Crystal & Space group & Functional & Modulus of elasticity in shear [GPa] & Modulus of elasticity [GPa] \\
\hline
Nd$_{2}$YMgO$_{5}$Cl & P2$_{1}$/c, No. 14 & r2SCAN+rVV10 & 57 & 143 \\
Ca$_{2}$ThB$_{6}$C$_{6}$ & Pbam, No. 55 & GGA-PBEsol & 110 & 271 \\
Fe$_{12}$Rh$_{16}$Ga$_{3}$ & Fm$\bar{3}$m, No. 225 & r²SCAN & 98 & 254 \\
As$_{2}$O$_{5}$ & C2/c, No. 15 & r2SCAN+rVV10 & 38 & 95 \\
W$_{4}$B$_{3}$ & C2/m, No. 12 & r²SCAN & 159 & 412 \\
TmAu$_{2}$ & I4/mmm, No. 139 & r²SCAN & 46 & 123 \\
PbZn$_{2}$Re$_{2}$TeO$_{14}$ & P$\bar{3}$1c, No. 163 & r2SCAN+rVV10 & 25 & 65 \\
Ti$_{5}$Ge$_{4}$ & P6$_{3}$/mcm, No. 193 & r²SCAN & 95 & 231 \\
Na$_{2}$Ge$_{2}$Se$_{5}$ & Pna2$_{1}$, No. 33 & r2SCAN+rVV10 & 13 & 32 \\
LaAg$_{5}$ & P6/mmm, No. 191 & r²SCAN & 27 & 73 \\
Ti$_{2}$Ta$_{2}$C$_{2}$Sb & P6$_{3}$/mmc, No. 194 & r²SCAN & 93 & 240 \\
Ti$_{2}$V$_{2}$Au$_{6}$N$_{3}$ & R$\bar{3}$m, No. 166 & r²SCAN & 55 & 149 \\
Li$_{2}$Mg$_{8}$InGaO$_{12}$ & C2/m, No. 12 & r2SCAN+rVV10 & 124 & 298 \\
Na$_{4}$Zr$_{3}$O$_{8}$ & P4$_{1}$32, No. 213 & r²SCAN & 50 & 121 \\
CuAs & P63/mmc & r²SCAN & 28 & 79 \\
Ti$_{5}$WPt$_{7}$Ge$_{5}$Sb$_{2}$ & P1, No. 1 & r²SCAN & 57 & 151 \\
CsTi2ZnSb5 & Cmmm & r2SCAN+rVV10 & 14 & 37 \\
ScHfAsP & P4/nmm, No. 129 & r2SCAN+rVV10 & 78 & 193 \\
LuMn2SiN & Cmcm & r²SCAN & 86 & 213 \\
ScZrBi$_{2}$ & Pnnm, No. 58 & r2SCAN+rVV10 & 42 & 106 \\
Rb3Gd2ScO6 & C2/m & r2SCAN+rVV10 & 54 & 136 \\
Sc$_{2}$TiFe$_{5}$Co & P$\bar{3}$m1, No. 164 & r²SCAN & 78 & 195 \\
Na$_{3}$Ga(PO$_{4}$)$_{2}$ & P$\bar{1}$, No. 2 & r²SCAN & 29 & 74 \\
LiBa$_{2}$B$_{5}$O$_{10}$ & P2$_{1}$/m, No. 11 & r²SCAN & 35 & 90 \\
CdCl$_{2}$ & R$\bar{3}$m, No. 166 & r2SCAN+rVV10 & 12 & 30 \\
AcC$_{9}$ & P$\bar{3}$m1, No. 164 & r2SCAN+D4 & 89 & 223 \\
CaFeGe$_{2}$O$_{6}$ & C2/c, No. 15 & r2SCAN+U & 42 & 111 \\
LuScMg$_{4}$Rh$_{4}$ & P4/mmm, No. 123 & r²SCAN & 51 & 128 \\
MgGa$_{3}$SnP$_{5}$ & P1, No. 1 & r²SCAN & 43 & 108 \\
CsBaAu$_{2}$Sb$_{2}$ & P$\bar{3}$m1, No. 164 & r2SCAN+rVV10 & 20 & 51 \\
Sc$_{2}$MgN & P6$_{3}$/mmc, No. 194 & r²SCAN & 39 & 100 \\
Ti2MoAu2 & I4/mmm & r²SCAN & 43 & 119 \\